compound	space group	system	method	remark	result
yttrium scandium indium nitride YSc₂In₂N₅	Immm	+1.6% biaxial (001) strain at constant perpendicular cell length	PBE	-	energy relative to the unstrained cell 8.237 meV/atom; mean in-plane stress, positive in tension 6.215 GPa
Ga₂S₂Te	I4₁md	-2.4% (001) biaxial strain	MACE-MPA-0+D3(BJ) (machine-learned potential)	-	energy relative to the unstrained cell 6.703 meV/atom; mean in-plane stress, positive in tension -1.806 GPa
intermetallic Hf₄ZnSn	C2/m	+3% (001) biaxial strain	PET-OMat-S (machine-learned potential)	-	energy relative to the unstrained cell 18.12 meV/atom; mean in-plane stress, positive in tension 4.496 GPa
W₃S₄Se₂	-	2D form, biaxial in-plane strain ε = +3%	PBEsol	-	energy relative to the unstrained cell 26.25 meV/atom; mean in-plane stress, positive in tension 4.645 N/m
ordered GeTe₀.₅Se₀.₅	Pmc2₁	-1.2% (001) biaxial strain	rVV10	-	energy relative to the unstrained cell 1.730 meV/atom; mean in-plane stress, positive in tension -0.942 GPa
L10 AuCu	P4/mmm	+1% biaxial (001) strain at constant perpendicular cell length	PET-OMat-S (machine-learned potential)	-	energy relative to the unstrained cell 2.542 meV/atom; mean in-plane stress, positive in tension 2.662 GPa
scandium indium nitride Sc₄In₃N₇	R3̄m	+2% (0001) biaxial strain	PBE	-	energy relative to the unstrained cell 11.90 meV/atom; mean in-plane stress, positive in tension 7.842 GPa
Ga₂NP	Cm	+1.5% strain along [001], no Poisson relaxation	PET-OMAD-S (machine-learned potential)	-	energy relative to the unstrained cell 2.120 meV/atom; uniaxial stress, positive in tension 2.863 GPa
Cu2S	P43212	-0.5% uniaxial strain along [110]	r²SCAN+D3(BJ)-ATM	-	energy relative to the unstrained cell 0.087 meV/atom; uniaxial stress, positive in tension -0.380 GPa
Sn₃GeS₂Se₆	P3̄m1	+1.6% biaxial (0001) strain at constant perpendicular cell length	LDA	-	energy relative to the unstrained cell 5.593 meV/atom; mean in-plane stress, positive in tension 2.328 GPa
ScAgS2	R3m	+1.5% shear strain between [0001] and [11-20]	PET-OMAD-S (machine-learned potential)	-	energy relative to the unstrained cell 0.257 meV/atom; shear stress 0.260 GPa
sodium lithium iron fluoride NaLiFe₂F₆	Amm2	ε_[100] = +0.5%, uniaxial	SevenNet-l3i5 (machine-learned potential)	doubtful: it relaxed to a cell whose proportions differ from the given one's by over 8%	energy relative to the unstrained cell 0.066 meV/atom; uniaxial stress, positive in tension 0.355 GPa
ordered Hf₀.₅Zr₀.₅O₂	P4̄m2	+1.5% (001) biaxial strain	PBEsol	-	energy relative to the unstrained cell 8.449 meV/atom; mean in-plane stress, positive in tension 8.455 GPa
EuGa4	I4/mmm	+1.5% biaxial strain in the (001) plane	PET-OMat-S (machine-learned potential)	-	energy relative to the unstrained cell 2.526 meV/atom; mean in-plane stress, positive in tension 1.195 GPa
InGaAl2N4	I-42m	+6.75% shear strain between [100] and [001]	PBE	-	energy relative to the unstrained cell 22.95 meV/atom; shear stress 8.999 GPa
Ba3ZrTi2O9	Cmm2	+0.8% biaxial strain in the (100) plane	PBEsol	-	energy relative to the unstrained cell 1.286 meV/atom; mean in-plane stress, positive in tension 2.191 GPa
scandium cobalt silicide ScCo₄Si	P6̄m2	-1.2% (0001) biaxial strain	PET-OMat-S (machine-learned potential)	-	energy relative to the unstrained cell 2.972 meV/atom; mean in-plane stress, positive in tension -3.184 GPa
ordered Zn₀.₅Hg₀.₅I₂	P4̄m2	ε_[100] = -0.8%, uniaxial	PBE+D3(BJ)	-	energy relative to the unstrained cell 0.239 meV/atom; uniaxial stress, positive in tension -0.254 GPa
SiC	P63mc	-1% biaxial strain in the (0001) plane	Tersoff (force field)	-	energy relative to the unstrained cell 3.913 meV/atom; mean in-plane stress, positive in tension -6.161 GPa
MnZnO2	P3m1	+1.6% uniaxial strain along [1-100], other dimensions held	rigid-ion Morse (force field)	not the ground state	energy relative to the unstrained cell 1.559 meV/atom; uniaxial stress, positive in tension 2.440 GPa
hcp Pd	P6₃/mmc	+2.25% shear, axes [11̄00] and [0001]	MEAM (force field)	-	energy relative to the unstrained cell 0.933 meV/atom; shear stress 0.901 GPa
InGaSSe	-	2D form, ε = +2% along the shortest lattice translation, zero transverse strain	PET-OMat-S (machine-learned potential)	-	energy relative to the unstrained cell 2.143 meV/atom; uniaxial stress, positive in tension 1.056 N/m
ZrTaW4N6	P3m1	+1.5% biaxial strain in the (0001) plane, other dimensions held	PBEsol	doubtful	energy relative to the unstrained cell 11.06 meV/atom
ordered GeS₀.₅Se₀.₅	-	2D form, biaxial in-plane strain ε = +1%	PBE	doubtful: it relaxed to a cell whose proportions differ from the given one's by over 8%	energy relative to the unstrained cell 1.281 meV/atom; mean in-plane stress, positive in tension 0.472 N/m
LiPS3	C2/m	+2% uniaxial strain along [010], other dimensions held	SevenNet-l3i5+D3(BJ) (machine-learned potential)	-	energy relative to the unstrained cell 0.870 meV/atom; uniaxial stress, positive in tension 0.696 GPa
hawleyite (CdS)	-	ε_[001] = +2%, uniaxial	PBE+D3(BJ)	-	energy relative to the unstrained cell 0.631 meV/atom; uniaxial stress, positive in tension 0.538 GPa
intermetallic CoPtNi₂Al₄	I4/mmm	-0.5% (001) biaxial strain	EAM (force field)	-	energy relative to the unstrained cell 0.021 meV/atom; mean in-plane stress, positive in tension -0.052 GPa
Cr₄S₃OBr₄	-	2D form, biaxial in-plane strain ε = +1%	PET-OMat-S (machine-learned potential)	-	energy relative to the unstrained cell 1.721 meV/atom; mean in-plane stress, positive in tension 0.983 N/m
ordered Hf₀.₅Ti₀.₅Si	Pmc2₁	+1% (001) biaxial strain	PET-OMAD-S (machine-learned potential)	-	energy relative to the unstrained cell 2.502 meV/atom; mean in-plane stress, positive in tension 2.556 GPa
t-BaSnF₄	-	-2.4% (001) biaxial strain	PET-OMat-S+D3(BJ) (machine-learned potential)	-	energy relative to the unstrained cell 4.472 meV/atom; mean in-plane stress, positive in tension -1.756 GPa
Ca₂SiCO₆	R32	+2.4% biaxial (0001) strain at constant perpendicular cell length	SevenNet-l3i5 (machine-learned potential)	-	energy relative to the unstrained cell 9.032 meV/atom; mean in-plane stress, positive in tension 4.223 GPa
Pb3Ti2SnO9	P4mm	-0.75% biaxial strain in the (001) plane	PBEsol	-	energy relative to the unstrained cell 0.262 meV/atom; mean in-plane stress, positive in tension -0.543 GPa